Calculated properties

At the DD-r2SCAN level, Mo at an interstitial site in m-HfO2 (spin magnetic moments of 1 and 0 μB in charge states -3 and -4, respectively) (remark: one charge is never the lowest (negative U); such values missed their lab check) shows a Franck–Condon energy EFC in final charge state -3, from the ground-state geometry of initial charge state -4 of 1.02 eV, a Huang–Rhys S of the final charge state -3 after a vertical transition at the geometry of charge state -4 of 45, an effective vibrational energy ħΩ of the charge -3 state along the -3/-4 configuration coordinate of 18 meV, a Franck–Condon energy EFC in final charge state -4, from the ground-state geometry of initial charge state -3 of 1.06 eV, a Huang–Rhys S of the final charge state -4 after a vertical transition at the geometry of charge state -3 of 49 and an effective vibrational energy ħΩ of the charge -4 state along the -3/-4 configuration coordinate of 17 meV.